Calculated properties

Crystal	Symmetry	Case	Method	Result
orthorhombic Au2AgCa2	Immm, No. 71	(112) surface	the study of adsorption in HSE06 (starting from r2SCAN's structures)	E_ad of H using HSE06 -0.18 eV; E_ad of Cl using HSE06 -2.32 eV; hydrogen adsorption energy minus chlorine adsorption energy with the HSE06 hybrid functional 2.14 eV
hexagonal In2Sr	P63/mmc, No. 194	(10-13) surface	r2SCAN+rVV10	γ_surf 0.90 J m-2